crystal  symmetry  system  method  calculated band gap Eg [eV]
YMgScZrO6  R3  -  HSE06  6.2
beryllium arsenide  Ia-3, cubic  -  HSE06  1.3
SrZnSb3  C2/m, monoclinic  -  r²SCAN+rVV10  0.0
Na11BiSn4O16  P2, monoclinic  start: HSE06  GW (G0W0 from HSE06)  3.4
AlOsO4  Cmmm  -  r2SCAN  0.0
Mn2RhO6  P-31m, trigonal  -  r2SCAN  0.0
potassium oxide  Fddd, orthorhombic  -  HSE06  3.0
Ni2CoTe2  R-3m  -  r2SCAN  0.0